DFT results

amorphous InGaZnO4, Ga atom (bonded to 4 O; 2.85 Å from the defect) at an O vacancy holding one H (charge +1; as H on metal; the missing O was bonded to 2 In and 1 Zn; nearest metals In at 2.1 Å, In at 2.1 Å, Zn at 2.3 Å, Ga at 2.9 Å and Zn at 3.1 Å) by HSE06 on r2SCAN geometries (remark: such values missed their lab check; a learned potential made the glass; the structure isn't a minimum in HSE06) => ⁷¹Ga quadrupolar coupling constant C_Q -13.5 MHz
a-Ga2O3, Ga atom (bonded to 4 O; 3.23 Å from the defect) at an O vacancy holding two H (charge 0; as two H on metals; the missing O was bonded to 4 Ga; nearest metals Ga at 1.8 Å, Ga at 2.1 Å, Ga at 2.2 Å, Ga at 2.3 Å and Ga at 3.2 Å) by HSE06 on r2SCAN geometries (remark: such values missed their lab check; a learned potential made the glass) => ⁷¹Ga quadrupolar coupling constant C_Q 24.9 MHz